First-principles data

The reaction Ge2H5* + H* → GeH2* + GeH4(g) (elimination from an adsorbed fragment; the group's GeH3 leaves with the other site's H, and its Ge atom bonds to that site) at the two atoms of one dimer (Si-Ge2H5 and Si-H) on otherwise H-covered Si(001)-2×1 (2.36 nm² cell) was studied in HSE06-D3(BJ)//r²SCAN+rVV10 (remark: not checked against measurements; a higher saddle may lie on the way; the saddle covers only part of the step), where its activation barrier, largest rise from a minimum to a saddle equals 2.60 eV.

Within r²SCAN+rVV10, the reaction CH3* + H* → CH4(g) (recombinative desorption) at neighbouring atoms of two dimers in one row (Ge-CH3 and Sn-H) on otherwise clean Ge(001)-2×1 (2.56 nm² cell) (remark: this method missed its lab check on barriers) is found to have a reaction barrier of 2.42 eV and a reverse barrier from the adsorbed products of 2.08 eV.

The etch step (*N)2SiF2 + Cl(g) → (*N)SiClF2 + *N• (Cl• breaking the Si-N back bond, from the Si side; once the site has reacted with 1 HF; the site also has a dative bond to *NH2) on β-Si3N4(0001) with 6.0 F and 6.0 NH per nm² (1.50 nm² cell) was studied in HSE06-D3(BJ)//r²SCAN+rVV10 (remark: this method missed its lab check on barriers; any barrier to the etchant's arrival is left out; semilocal DFT tends to lower or remove radicals' barriers; the gas has taken charge in one state, which semilocal DFT tends to put too low; the saddle covers only a later part of the step; the saddle may be that of another motion), where its ΔE‡ relative to the adsorbed state equals 0.14 eV and its overall energy barrier (largest energy rise from any state to any later state) equals 0.14 eV.

The etch step (*O)SiF3 + HCl(g) → *OH + SiClF3(g) (HCl breaking the last Si-O back bond; once the site has reacted with 2 HF) on α-cristobalite SiO₂(101) surface with 4.9 NH₂ groups per nm² (A_cell = 1.63 nm²) was studied in RPBE//r²SCAN+rVV10 (remark: r2SCAN+rVV10 missed its lab check on barriers; a higher saddle may lie on the way; a proton is already shared or passed in the adsorbed state; the surface is metastable, as it has a lower form), where its intrinsic activation barrier (referenced to the adsorbed reactants) equals 1.89 eV.

The etch step *SbH + HCl(g) → Cl (on 1 Ga) + *SbH-H (HCl splitting its H-Cl bond; once the site has reacted with 1 HCl) on pristine GaSb(110) (A_cell = 1.58 nm²) was studied in rev-vdW-DF2//r²SCAN+rVV10 (remark: not checked against measurements), where its intrinsic activation barrier (referenced to the adsorbed reactants) equals 0.69 eV, its transition-state energy relative to the separated reactants equals 0.12 eV and its ΔE‡_rev equals 0.54 eV.

The reaction CH3* + H* → CH4(g) (recombinative desorption) at two bonded surface atoms (Ga-CH3 and As-H) on otherwise clean GaAs(110) at ε_∥ = −1.5% (in-plane supercell area 1.31 nm²) was studied in ωB97M-V//r²SCAN+rVV10 (remark: r2SCAN+rVV10 missed its lab check on barriers; a higher saddle may lie on the way), where its reaction barrier equals 1.78 eV and its reverse barrier from the adsorbed products equals 2.12 eV.

The reaction H2 → H* + H* (dissociative adsorption) on bare monoclinic HfO2(-111) (1.31 nm² cell) was studied in rev-vdW-DF2//r²SCAN+rVV10 (remark: r2SCAN+rVV10 missed its lab check on barriers), where its transition-state energy above the adsorbed reactants equals 0.71 eV, its transition-state energy relative to the separated reactants equals 0.55 eV, its ΔE‡_rev equals 0.23 eV and its overall activation energy (maximum energy increase from any state to any later state) equals 0.71 eV.

The reaction SiH3(NiPr2) → SiH3* + NiPr2* (dissociative adsorption) on TiN(100) clean surface (in-plane supercell area 1.16 nm²) was studied in rev-vdW-DF2//r²SCAN+rVV10 (remark: r2SCAN+rVV10 missed its lab check on barriers; its electronic state is in doubt), where its transition-state energy relative to the adsorbed state equals 1.27 eV, its transition-state energy relative to the separated reactants equals -0.07 eV, its backward reaction barrier equals 0.01 eV and its overall activation energy, largest rise from any state to a later one equals 1.27 eV.

The ligand transfer F* + AlH(CH3)2 → H* + AlF(CH3)2, which hands H to a top Zr atom (originally bonded to 6 F) on β-ZrF4(-111) (1.80 nm² cell) was studied in HSE06-D3(BJ)//r²SCAN+rVV10 (remark: r2SCAN+rVV10 missed its lab check on barriers; a higher saddle may lie on the way; a lower path may exist), where its ΔE‡ relative to the adsorbed state equals 0.53 eV, its transition-state energy relative to the separated reactants equals -1.03 eV, its reverse barrier from the adsorbed products equals 0.11 eV and its highest overall barrier between any state and a later state, with the desorption step counted equals 2.08 eV.

Within HSE06-D3(BJ)//r²SCAN+rVV10, the etch step (*Ge)GeF3 + H2O(g) → *GeH + GeF3(OH)(g) (H2O breaking the last Ge-Ge back bond; once the site has reacted with 2 HF) on H-covered Ge(111) with one adatom bound to each topmost Ge (A_cell = 1.25 nm²) (remark: r2SCAN+rVV10 missed its lab check on barriers; its electronic state is in doubt) is found to have an intrinsic activation barrier (referenced to the adsorbed reactants) of 2.27 eV and a transition-state energy relative to the separated reactants of 1.98 eV.

The etch step (*C)3Si• + SF6(g) → (*C)3SiF + SF5(g) (the dangling bond taking F from SF6) on 4H-SiC(0001), with one H on each top Si atom (0.98 nm² cell) was studied in rev-vdW-DF2//r²SCAN+rVV10 (remark: r2SCAN+rVV10 missed its lab check on barriers; on the hexagonally stacked one of this polytype's two terraces; semilocal DFT tends to lower or remove radicals' barriers), where its intrinsic activation barrier (referenced to the adsorbed reactants) equals -0.08 eV, its transition-state energy relative to the separated reactants equals -0.23 eV, its reverse barrier from the adsorbed products equals 2.42 eV and its maximum energy increase from any state to any later state along the reaction path, counting desorption equals 0.26 eV.

Within r²SCAN+rVV10, the reaction Zr-O + H2 → Zr-H + H-O of one molecule with one Zr-O bond in Zr₂Al₂O₇ glass (at one representative 2.21 Å Zr–O bond, attacked Zr coordinated by 7 O, leaving O by 2 Al and 1 Zr at 97° and 139° to that bond) (remark: barely checked against measurements; a learned potential made the glass; probably about 0.2 eV too low, to judge by coupled cluster on molecules; the search is unsure in glasses with a metal; includes the molecule's move from another atom, where it may react more easily; the attacked bond doesn't fully break; a higher saddle may lie on the way) is found to have an energy barrier relative to the most stable pre-reaction complex at the bond of 1.34 eV.

Within RPBE//r²SCAN+rVV10, the etch step *Cu + *OH + HCl(g) → *Cu-Cl + H2O(g) (HCl turning OH into H2O; once the site has reacted with 1 HCl) on pristine Cu₂O(111) (A_cell = 1.24 nm²) (remark: not checked against measurements; a barrierless path may exist; a higher saddle may lie on the way; other bonds change too; the saddle covers only a later part of the step; the surface is metastable, as it has a lower form) is found to have an intrinsic activation barrier (referenced to the adsorbed reactants) of -0.01 eV, a transition-state energy relative to the separated reactants of -0.01 eV and a maximum energy increase from any state to any later state along the reaction path, counting desorption of 0.01 eV.

The reaction Ti(NMe2)4 → Ti(NMe2)3* + NMe2* (dissociative adsorption) on Nb(110) clean surface (in-plane supercell area 1.23 nm²) was studied in rev-vdW-DF2//r²SCAN+rVV10 (remark: r2SCAN+rVV10 missed its lab check on barriers; its electronic state is in doubt), where its transition-state energy relative to the adsorbed state equals 0.46 eV, its transition-state energy relative to the separated reactants equals -2.09 eV, its backward reaction barrier equals 0.06 eV and its overall activation energy, largest rise from any state to a later one equals 0.46 eV.

The ligand transfer F* + TiCl4 → Cl* + TiFCl3, which hands Cl to a top La atom (originally bonded to 9 F; already with 2 Cl in place of as many F) on LaF3(0001) (1.33 nm² cell) was studied in HSE06-D3(BJ)//r²SCAN+rVV10 (remark: r2SCAN+rVV10 missed its lab check on barriers; a higher saddle may lie on the way; other bonds change too), where its ΔE‡ relative to the adsorbed state equals 0.26 eV, its transition-state energy relative to the separated reactants equals -1.15 eV, its reverse barrier from the adsorbed products equals 0.67 eV and its highest overall barrier between any state and a later state, with the desorption step counted equals 1.48 eV.

Within r²SCAN+rVV10, the reaction In(CH3)3(g) + H* → In(CH3)2* + CH4(g) (exchange with a surface group; the molecule's C atom bonds to the surface group's H atom, and the rest of the molecule stays on the surface) at a surface In atom on H-covered InN(0001) (H on three top atoms in four, 1.30 nm² cell) (remark: not checked against measurements; a carrier lies partly on the slab's underside; other bonds change too) is found to have an activation energy relative to the initial point of the path of 1.54 eV and a transition-state energy relative to the separated reactants of -0.05 eV.